DFT results

[r2SCAN on HSE06 geometries] α-Al2O3 (R-3c), interstitial Co, charge +2, spin 3/2, about Ci symmetry, nucleus: Al with 6 O at 1.83 to 2.01 Å, 3.69 Å from the atom with the most spin, mean of 2 alike (remark: the sign means little, as η is near 1): aluminum-27 nuclear quadrupole coupling eQV_zz/h = 2.41 MHz
[RPBE on rescaled rev-vdW-DF2 geometries] subsurface interstitial F under the Al-terminated NiAl(100) surface, the most weakly bound atom of an adsorbed layer of 10.6 F atoms/nm² (7 per cell), with the others left on the surface, most stable site up to 2.15 Å deep (remark: the same calculation in rev-vdW-DF2 missed its lab check on pure metals; reference state: metastable, as a structure with a displaced host atom lies lower): energy difference ΔE with respect to F at the surface adsorption site = 2.04 eV
[RPBE//r2SCAN+rVV10] pristine amorphous InGaZnO4, reaction WF6 → WF5* + F* (dissociative adsorption), 1.16 nm² cell (remark: not checked against measurements; one patch of a glass that a learned potential made; other bonds change too): energy change on forming the product from the separated reactants = -1.11 eV
[one-shot HSE06 on r2SCAN+rVV10 orbitals and geometries] substrate-free HfO2 film with a thickness of 6 cation layers, cut parallel to the (111) plane of the polar Pca21 crystal, polar axis c, 1×2 cell, with 2 × (OH⁻ added on the positive face and H⁺ added on the negative face), doped with 2 Y for Hf and 1 O vacancy per 90 Å² cell, dopants in the outermost cation layer at the polarization's negative face (remark: not checked against measurements): dopant solution energy (bixbyite Y2O3 consumed, monoclinic HfO2 formed) = -0.684 eV per Y